Task: estimate the transition-state theory on r2SCAN+rVV10 result for one He atom in amorphous Si3N4 (at one cell's bottleneck, in a ring of 5 Si and 5 N atoms, centred 1.91 Å from the nearest atom of the undisturbed glass, closest contact He to N 2.10 Å) (remark: not checked against measurements; a learned potential made the glass; uncertain by an order of magnitude or more; a real film may be far more permeable).
Answer: log10 of the permeability in mol/(m s Pa) (that cell's, dilute gas, 25 °C) -39.8, log10 of the permeability in mol/(m s Pa) (that cell's, dilute gas, 200 °C) -30.1, log10 of the permeability in mol/(m s Pa) (that cell's, dilute gas, 400 °C) -25.2 and log10 of the permeability in mol/(m s Pa) (that cell's, dilute gas, 900 °C) -20.2

Q: What does r2SCAN+rVV10 give for the band of the umbrella of CH3 bonded to N (4 modes per cell) at the reacting site after the step Hf(NEtMe)4 → Hf(NEtMe)3* + NEtMe* on bare α-quartz SiO2(0001), closed by siloxane bridges (cell covering 1.4 square nanometres) (remark: not checked against measurements; the product may have lower forms)?
A: The infrared intensity (per cell, field normal to the surface) is 1.9 km/mol.

Q: What does ωB97X-D3(BJ) give for gaseous RhH(CO)3⁺ (doublet, cation of: tricarbonylhydridorhodium)?
A: The Hirshfeld charge on the Rh atom is 0.49 e, the Hirshfeld charge on the H atom is -0.02 e, the least positive Hirshfeld charge on one carbonyl ligand is 0.17 e, the most positive Hirshfeld charge on one carbonyl ligand is 0.18 e, the Hirshfeld spin population on the Rh atom is 0.97 and the Hirshfeld spin population on the H atom is 0.00.

Task: estimate the DFT-HSE06 result for a defect pair of a substitutional aluminum dopant and a substitutional boron dopant (AlSi–BSi) in Si (charge -1, spin 1/2, about C3v symmetry, nucleus: B with 3 Si at 2.04 Å and 1 Al at 2.28 Å, part of the defect and with the most spin) (remark: probably depends on the cell's size).
Answer: quadrupole coupling eQVzz/h of ¹¹B 0.95 MHz, field-gradient asymmetry η 0.00, net spin on the atom (in its Voronoi cell) 0.252 electrons, net s spin on the atom (in its PAW sphere) 0.009 electrons and net p spin on the atom (in its PAW sphere) 0.124 electrons